Calculated properties

At the r²SCAN level, a pair of substitutional manganese (replacing cobalt) and interstitial hydrogen atoms in cubic cobalt (Fm$\bar{3}$m) (cell with 108 lattice sites, defect–defect distance 1.84 Å, 4 bridging host atoms, H 5-fold coordinated to Co) shows a shortest H-Co distance of 1.77 Å.